When Sc$_{5}$SbTe$_{4}$ (R$\bar{3}$m, No. 166) (spin-orbit: if heavy) is calculated with Eliashberg theory (on r2SCAN's linear response, with PBEsol's spin-orbit correction), the superconducting critical temperature T$_{c}$ from the isotropic Eliashberg equations is 0.0 K, the anisotropic Migdal–Eliashberg critical temperature T$_{c}$ (r²SCAN, SOC-corrected where applicable) is 0.0 K, the electron-phonon coupling parameter λ$_{el}$-ph is 0.29, the ω$_{log}$ (r2SCAN, with any SOC correction) is 15.6 meV, the electronic heat capacity coefficient calculated with r2SCAN, after any correction for spin-orbit interaction is 18.14 mJ/(mol K²) and the r2SCAN λ⟨ω²⟩ with spin-orbit correction where applied is 100 meV².
We ran isotropic Eliashberg theory in r2SCAN on Zr3Co3In (Cmcm) and found that its superconducting critical temperature T$_{c}$ from the isotropic Eliashberg equations is 0.4 K.